Calculated properties

| formula | theory | remark | thermochemical threshold at 0 K [eV] |
|---|---|---|---|
| the gas-phase dissociative ionization e⁻ + SiH2(OiPr) → SiH2⁺ + OiPr + 2 e⁻ | CCSD(T)//ωB97X-D3(BJ) | not checked against measurements | 12.91 |
| the gas-phase dissociative ionization e⁻ + TaCl3Br2 → TaCl2Br2⁺ + Cl + 2 e⁻ | r2SCAN-D4//ωB97X-D3(BJ) | not checked against measurements | 10.61 |
| gas-phase dissociative electron attachment e⁻ + SiMe3(OEt) → SiMe2(OEt)⁻ + CH3 | B2GP-PLYP-D3(BJ)//ωB97X-D3(BJ) | not checked against measurements | 3.02 |
| electron-impact ion-pair formation from gas-phase HCOCl giving CHCl⁺ and O⁻ | ωB97M-V//ωB97X-D3(BJ) | not checked against measurements | 15.40 |
| gas-phase electron-impact dissociative ionization e + CuF(OH) → CuF⁺ + OH + 2e | PBE0-D3(BJ)//ωB97X-D3(BJ) | not checked against measurements | 13.19 |
| the gas-phase dissociative electron attachment e⁻ + As(SiH3)2 → As(SiH3) + SiH3⁻ | CCSD(T)//ωB97X-D3(BJ) | not checked against measurements | 1.21 |
| the gas-phase dissociative ionization e⁻ + GaMe(OH)2 → Ga(OH)2 + CH3⁺ + 2 e⁻ | B2GP-PLYP-D3(BJ)//ωB97X-D3(BJ) | not checked against measurements | 12.98 |
| electron-impact ion-pair formation from gas-phase RuF2Cl giving RuF2⁺ and Cl⁻ | B2GP-PLYP-D3(BJ)//ωB97X-D3(BJ) | not checked against measurements | 9.27 |